First-principles data

According to DFT (PBEsol), CdLaScO4 in I4mm, no. 107 has a formation enthalpy of -2.28 eV atom⁻¹.